Simulation summary

At the PBEsol level, defect-pyrochlore PbTiO3 (stress-free) (remark: not checked against measurements; functionals give different forms of the perovskite cell; the defect-pyrochlore cell's phonons weren't tested) shows an energy relative to the perovskite phase of 442.9 meV per formula unit.